r2SCAN+rVV10 run on CaYGaGeO6 (Pc) finished: net magnetic moment = 0.00 μB/atom
DFT (r2SCAN) run on yttrium oxytungstate (P321) finished: bulk modulus = 103 GPa
DFT (r2SCAN) run on gadolinium orthoborate (R-3c) finished: formation energy = -3.27 eV/atom
hybrid DFT (HSE06) run on Cs7AsTe2 (P2_1/m) finished: computed least direct gap = 1.12 eV, computed band gap with spin-orbit coupling = 0.97 eV